We ran optB88-vdW//rev-vdW-DF2 on the reaction Si2Cl6* → SiCl2SiCl3* + Cl* on Ni/Si-terminated NiSi(111) precovered with 2.6 Si per nm² (1.16 nm² cell) (remark: not checked against measurements) and found that its surface reaction energy ΔE, each adsorbate in its own cell is -0.92 eV.

When the reaction Sc(Me-amd)3* → Sc(CH3NC(CH3)NCH2)(Me-amd)2* + H* on Al/Sc-terminated Al3Sc(111) (Me-amd: N,N'-dimethylacetamidinate) is calculated with RPBE//rev-vdW-DF2 (remark: this method puts whole depositions too far uphill), the surface reaction energy ΔE, each adsorbate in its own cell is 0.09 eV.

When the reaction Ti(N(CH3)2)2(NH3)* → Ti(HN(CH3)2)(N(CH3)2)(NH2)* on N/Ti-terminated TiN(100) is calculated with RPBE//rev-vdW-DF2 (remark: this method puts whole depositions too far uphill), the surface reaction energy ΔE, each adsorbate in its own cell is -0.24 eV.

When the etch step *MoBr + *Br → MoBr2(g) (the Mo is an adatom, and takes Br from the terrace) on Mo(110) with a terrace Br density of 0.9 per nm² (simulation cell with a 1.12 nm² cross-section parallel to the surface) is calculated with r²SCAN+rVV10 (remark: not checked against measurements; the initial surface has a lower form; the open-shell product is less sure), the energy of reaction with the products at infinite separation is 5.95 eV.

When the reaction O-H* + TiCl4 → O-TiCl3* + HCl (first ligand exchange) on amorphous InGaZnO4 with 6.9 OH per nm² (1.16 nm² cell) is calculated with ωB97M-V//r²SCAN+rVV10 (remark: not checked against measurements; one patch of a glass that a learned potential made; other bonds change too), the reaction energy ΔE, separated reactants → separated products is -1.47 eV, the ΔE_rxn from the separated reactants to the adsorbed products, prior to desorption is -1.55 eV and the product desorption energy is 0.08 eV.

When the reaction MoO2Cl2 → MoO2Cl* + Cl* at a full inhibitor layer of butylphosphonic acid (bound by BuPO3H2 → PC4H10O3* + ½ H2; 5.7 per nm²) on bare Ru(0001) (1.57 nm² cell) is calculated with optB88-vdW//r²SCAN+rVV10 (remark: not checked against measurements; includes a rearrangement of the surface; the inhibitors move aside, over an unknown barrier; the reference layer relaxed to a lower form), the ΔE, separated reactants → adsorbed products is -0.38 eV.

We ran HSE06-D3(BJ)//r²SCAN+rVV10 on the reaction O-H* + PH3 → O-PH2* + H2 on amorphous Si₂N₂O slab bearing NH₂ (1.7 nm⁻²), OH (3.4 nm⁻²) and NH (3.4 nm⁻²) (cell footprint 1.18 nm²) (remark: not checked against measurements; its edge-sharing tetrahedra may be unusually reactive; one patch of a glass that a learned potential made; the gaseous product is hardly bound there; the slab has a lower form) and found that its ΔE, separated reactants → adsorbed products is 0.24 eV.

We ran r²SCAN+rVV10//rev-vdW-DF2 on the reaction Ti(N(CH3)2)2(C2H5)Cl* → Ti(N(CH3)2)2Cl* + C2H5* on Al-terminated γ-TiAl(110) (remark: this method puts whole depositions too far uphill; the slab's lower magnetic state isn't used) and found that its surface reaction energy ΔE, each adsorbate in its own cell is 0.04 eV.

When the surface reaction CHCHCCHCHCHC_ads → CCHCHCHC_ads + C₂H₂_ads over Rh(111) is calculated with RPBE//rev-vdW-DF2 (remark: not checked against measurements), the surface reaction energy ΔE, each adsorbate in its own cell is -0.16 eV.

We ran RPBE//r²SCAN+rVV10 on the reaction Cl* + H* → HCl(g) (recombinative desorption) at neighbouring atoms of two dimers in one row (Si-Cl and Si-H) on otherwise H-covered Si(001)-2×1, with one C atom in the nearest like top site that isn't bonded to the site (2.36 nm² cell) (remark: not checked against measurements) and found that its E_rxn to fully separated products is 2.74 eV, its ΔE(ads. products), pre-desorption reaction energy is 2.84 eV and its product desorption energy is -0.10 eV.

We ran optB88-vdW//rev-vdW-DF2 on the surface reaction CH₂CCHCCH₂_ads → CH₂CCHCCH_ads + H_ads on NiAl(110), Al/Ni termination (remark: not checked against measurements) and found that its surface reaction energy ΔE, each adsorbate in its own cell is 0.41 eV.

When the reaction B-O + H2O → B-OH + H-O of one molecule with one B-O bond in BPSG with an atomic ratio B:P:Si = 3:2:14 (modeled as Si₂₈B₆P₄O₇₅) (local environment of one typical 1.38 Å bond: 3 O around the attacked B, 1 B and 1 P around the departing O, with a 142° bond angle at the latter) is calculated with PBE0-D3(BJ) on r²SCAN+rVV10 geometries (remark: the same calculation in r2SCAN+rVV10 missed its lab check on reaction energies; the glass is a bond-switching model), the E(product) − E(empty glass) − E(free molecule) is -0.27 eV.

We ran RPBE//rev-vdW-DF2 on the reaction CH3OH* → CH3O* + H* on Al-terminated RuAl(100) (remark: not checked against measurements) and found that its surface reaction energy ΔE, each adsorbate in its own cell is -0.91 eV.

When the reaction [C2H3O2]* + Mo(cht)(CO)3 → [C2H3O2]Mo(cht)(CO)2* + CO (Mo(cht)(CO)3 = tricarbonyl(cycloheptatriene)molybdenum) at a full inhibitor layer of acetic acid (bound by AcOH + OH* → C2H3O2* + H2O; 3.4 per nm²) on non-crystalline SiO₂ with 4.1 surface OH groups per square nanometer (cell footprint 1.45 nm²) is calculated with ωB97M-V//r²SCAN+rVV10 (remark: not checked against measurements; one patch of a glass that a learned potential made; the slab has a lower form), the ΔE, separated reactants → adsorbed products is 0.19 eV and the overall reaction energy, separated reactants to separated products is 0.45 eV.

We ran r²SCAN+rVV10 on the reaction PH* → P* + H* (decomposition of an adsorbed fragment; the group's H moves to a surface Ge atom that is bonded to its site) bridging neighbouring atoms of two dimers in one row (Ge and Ge) on otherwise clean silicon (001)-(2×1) surface whose top atomic layer is germanium (cell cross-section 2.36 nm² parallel to the surface) (remark: not checked against measurements; other bonds change too; the path was followed in a higher electronic state; the surface rearranged as it relaxed) and found that its reaction energy is -0.10 eV.

When the reaction Al(CH3CH(CH3)O)(N(CH3)2)2* → Al(N(CH3)2)2* + CH3CH(CH3)O* on Al-terminated Al3Ti(110) is calculated with RPBE//rev-vdW-DF2 (remark: this method puts whole depositions too far uphill), the surface reaction energy ΔE, each adsorbate in its own cell is -0.31 eV.

When the reaction iPrOH → OiPr* + H* (by O-H scission, opening one of the surface's Si-N bonds; iPrOH = isopropanol) on amorphous Si₃N₄ surface with 4.3 NH₂ nm⁻² and 4.3 NH nm⁻² (cell footprint 1.16 nm²) is calculated with r²SCAN+rVV10 (remark: not checked against measurements; its edge-sharing tetrahedra may be unusually reactive; one patch of a glass that a learned potential made; the slab has a lower form), the ΔE, separated reactants → adsorbed products is -1.16 eV.

We ran optB88-vdW//r²SCAN+rVV10 on the reaction MoCl5 → MoCl4* + Cl* at a full inhibitor layer of butyl(dimethylamino)dimethylsilane (bound by SiMe2(nBu)(NMe2) → SiC8H20N* + ½ H2; 2.0 per nm²), less one molecule per cell, on clean W(110) (cell footprint 1.48 nm²) (remark: not checked against measurements; other bonds change too) and found that its ΔE, separated reactants → adsorbed products is -6.23 eV.

We ran optB88-vdW//rev-vdW-DF2 on the reaction Ir(EtCp)(chd)* → Ir(chd)* + (EtCp)* on Ir(111) (chd: 1,3-cyclohexadiene) (remark: this method puts whole depositions too far uphill) and found that its surface reaction energy ΔE, each adsorbate in its own cell is -2.75 eV.

When the reaction O-H* + MoCl5 → O-MoCl4* + HCl at a full inhibitor layer of ethanol (bound by EtOH + OH* → C2H5O* + H2O; 3.4 per nm²), less one molecule per cell, on amorphous MoO3 with 4.1 OH per nm² (a model of molybdenum's native oxide) (1.46 nm² cell) is calculated with HSE06-D3(BJ)//r²SCAN+rVV10 (remark: not checked against measurements; one patch of a glass that a learned potential made; the separated products may be too high), the overall reaction energy, separated reactants to separated products is -0.99 eV.

We ran optB88-vdW//rev-vdW-DF2 on the reaction AlH(Cp)* → Al(Cp)* + H* on Al/Co-terminated CoAl(110) (remark: this method puts whole depositions too far uphill) and found that its surface reaction energy ΔE, each adsorbate in its own cell is -0.55 eV.

We ran optB88-vdW//r²SCAN+rVV10 on the reaction Ru(EtCp)* + H2 → RuH* + EtCpH on amorphous Al₂O₃ substrate (OH density 7.2/nm²) after the Ru(EtCp)2 precursor chemisorbs on O-H* and loses one ligand as EtCpH to leave O-Ru(EtCp)* (cell footprint 1.11 nm²) (remark: not checked against measurements; one patch of a glass that a learned potential made; the reference surface relaxed to a lower form; the slab has a lower form) and found that its ΔE, separated reactants → adsorbed products is 0.29 eV, its overall reaction energy, separated reactants to separated products is 4.04 eV, its energy of the separated products relative to the separated reactants, with surface annealing is 3.50 eV and its by-product desorption energy is 3.75 eV.

When the reaction iPr-amd* → CH3CH(CH3)NCCH3* + CH3CH(CH3)N* on Si-terminated CoSi2(111) (iPr-amd: N,N'-diisopropylacetamidinate) is calculated with RPBE//rev-vdW-DF2 (remark: not checked against measurements), the surface reaction energy ΔE, each adsorbate in its own cell is -0.36 eV.

We ran optB88-vdW//rev-vdW-DF2 on the elementary step CH₂NH₂* → CH₂NH* + H* on the Si-terminated (210) surface of TiSi (cell with b < c < a) (remark: not checked against measurements) and found that its surface reaction energy ΔE, each adsorbate in its own cell is 0.02 eV.